First-principles data

Calculations on ordered Hf0.5Zr1.5Cu (#99) with r²SCAN yield a formation energy of -0.14 eV per atom.